DFT results

CuNi4Pt4 in No. 139 / PBEsol+DMFT / maximum dynamically screened moment of a d shell in the paramagnetic state: 0.370 μ_B / largest equal-time local magnetic moment of any d shell: 1.048 μ_B / quasiparticle mass enhancement: 1.790